First-principles data

[DFT-r2SCAN] Al2O3 (R-3c, rhombohedral), corundum-type, under pure shear stress along [1-100] on (11-20) (remark: past the first instability in r2SCAN): minimum Al–O distance at maximum stress among atoms that are neighbors in the unstrained crystal = 1.78 Å, length of the longest original Al–O bond at the stress maximum = 2.29 Å
[ωB97X-D3(BJ)] the gas-phase insertion VOCl3 + SiH2 → VO(SiH2Cl)Cl2 (remark: a species has a lower, rearranged form): partial charge on the product's vanadium atom (Hirshfeld scheme) = 0.38 e, partial charge on the product's silicon atom (Hirshfeld scheme) = 0.28 e
[RPBE//rev-vdW-DF2] loss of one CH3CH(CH2)CH3 ligand from Ru(CH3CH(CH2)CH3)F4* to form RuF4* and CH3CH(CH2)CH3* on aluminum-terminated RuAl(100) (remark: this method puts whole depositions too far uphill): surface reaction energy ΔE, each adsorbate in its own cell = -0.18 eV
[a collision-limit estimate on r2SCAN-D4//PBE0-D3(BJ)] gas-phase reaction SnH3(SiH3) → SnH2(SiH3) + H (remark: not checked against measurements): maximum possible log10 k∞ at 200 °C, k∞ in s⁻¹ = -15.8, maximum possible log10 k∞ at 300 °C, k∞ in s⁻¹ = -10.0, maximum possible log10 k∞ at 400 °C, k∞ in s⁻¹ = -6.0
[rev-vdW-DF2//r2SCAN+rVV10] bulk GaF3 (R-3c), etch reaction GaF3(s) + 3 Hhfac(g) → Ga(hfac)3(g) + 3 HF(g) (remark: only r2SCAN+rVV10 has a lab check's verdict): energy of the overall reaction per atom removed = 1.02 eV
[DFT-r2SCAN] cubic BAs (F-43m), Ni on B's site, charge -1, 2 unpaired electrons: Ni self-force constant along the softest principal axis = 13.7 eV/Å², intermediate principal value of the onsite force-constant tensor Φii of the nickel atom = 13.7 eV/Å², largest eigenvalue of the on-site force-constant matrix of Ni = 20.0 eV/Å²
[r2SCAN+rVV10] antipolar orthorhombic (Pbca) Hf0.5Zr0.5O2 with Gd on 6.25% of the cation sites and compensating vacancies on 1.56% of the O sites, clamped to the polar phase's (001) plane at -2% biaxial strain, in its own lowest orientation, one quasi-random Hf15Zr15Gd2O63 cell: average effective coordination number of Gd = 6.4, mean bond length around Gd = 2.291 Å, average effective coordination number of Hf = 6.8, mean bond length around Hf = 2.133 Å, average effective coordination number of Zr = 6.7, mean bond length around Zr = 2.145 Å
[RPBE//r2SCAN+rVV10] H/Ir(100) with 27.2 H atoms nm⁻² adsorbed on the originally clean surface, cell area 1.18 nm² (remark: r2SCAN+rVV10 missed its lab check on level shifts): electron work function = 4.28 eV, shift in work function (ΔΦ) caused by the surface modification = -1.12 eV
[DFT-r2SCAN] amorphous Ga2O3, Ga atom (bonded to 5 O; 2.99 Å from the defect) at interstitial H (charge +1; as a hydroxyl; nearest metals Ga at 2.4 Å, Ga at 2.5 Å, Ga at 3.0 Å, Ga at 3.3 Å and Ga at 3.4 Å) (remark: not checked against measurements; a learned potential made the glass; without the cell's charged background, about 0.2 eV higher per unit of positive charge; with the core hole its sign may differ): Ga 1s binding energy shift without final-state effects, relative to the Ga average in the defect-free film = -0.17 eV, Ga 1s BE shift (initial state only, same atom, defective minus pristine) = 0.03 eV
[DFT (LDA)] rutile-type TiO2 with 2 substitutional Ga on the Ti sublattice and 1 vacancy on the O sublattice per 8-formula-unit cell, epitaxial (110) film at a biaxial strain of -2%, most stable of the arrangements tested, Cm phase, in the ideal rutile frame with a ≤ b (remark: not checked against measurements; for one orientation of the dopants; undoped rutile TiO2 comes out much too soft; includes local shifts around the defects): mean Ti polar displacement along the a axis = 0.070 Å, mean polar displacement Δ_Ti along b = 0.070 Å, mean polar off-centring of titanium along the c axis = 0.075 Å
[transition-state theory on ωB97M-V//r2SCAN+rVV10] β-Si3N4(0001) with 6.0 NH2 and 6.0 NH per nm², reaction N-Ti(NMe2)3* + NH3 → N-Ti(NH2)(NMe2)2* + HNMe2 (co-reactant's ligand exchange; following N-H* + Ti(NMe2)4 → N-Ti(NMe2)3* + HNMe2; the grafted Ti is bonded to one NH of the surface), 1.50 nm² cell (remark: r2SCAN+rVV10 missed its lab check on barriers): log10 of the surface reaction rate constant in s⁻¹, starting from the adsorbed state, at 300 °C = 6.3, log10 of the surface reaction rate constant in s⁻¹, starting from the adsorbed state, at 400 °C = 7.3
[DFT (LDA)] Y-doped zinc-blende Al0.67Sc0.33N (4.17% of cations replaced), σ = 0, single SQS configuration, Al30Sc16Y2N48 (remark: not checked against measurements): a = 4.530 Å
[scalar-relativistic CCSD(T)] an isolated pair of neutral Sn and Re atoms, lowest electronic state found, head-on collision, by centre-of-mass energy (remark: not checked against measurements; lacks spin-orbit coupling, which matters here): distance of closest approach at 1 eV = 2.052 Å, distance of closest approach at 3 eV = 1.957 Å, distance of closest approach at 10 eV = 1.776 Å, distance of closest approach at 30 eV = 1.544 Å, distance of closest approach at 100 eV = 1.252 Å
[DFT-PBEsol] NbGe2 (P6222), r2SCAN structure: product of bulk resistivity and electron mean free path for current along a, with constant mean free path = 17.2 ×10⁻¹⁶ Ω m², resistivity–mean free path product for transport along c, constant-λ approximation = 18.2 ×10⁻¹⁶ Ω m², resistivity times electron mean free path (same λ for all states, from the directional mean of the conductivity) = 17.5 ×10⁻¹⁶ Ω m²
[DFT-r2SCAN] amorphous InGaZnO4, O atom (bonded to 2 Ga and 2 Zn; 2.48 Å from the defect) at interstitial H (charge -1; as H on metal; nearest metals In at 2.1 Å, In at 2.1 Å, Zn at 2.7 Å, Ga at 2.7 Å and In at 2.7 Å) (remark: such values missed their lab check; a learned potential made the glass; usually not the lowest form at this charge): nuclear quadrupole coupling constant C_Q of ¹⁷O = -3.42 MHz, asymmetry ηQ of the quadrupole coupling tensor = 0.75
[r2SCAN+rVV10] ferroelectric o-phase (Pca21) Hf0.5Zr0.5O2 (001) layer between two grounded V (110) contacts, 8 cation planes thick, ordered alloy, bcc V strained to fit the film, abrupt single-domain model, polarization counted from cubic fluorite, planes counted from the interface that the polarization points away from (remark: not checked against measurements): average Bader charge of the cations in cation plane 7 = 2.65 e, average Bader charge of the cations in cation plane 8 = 2.07 e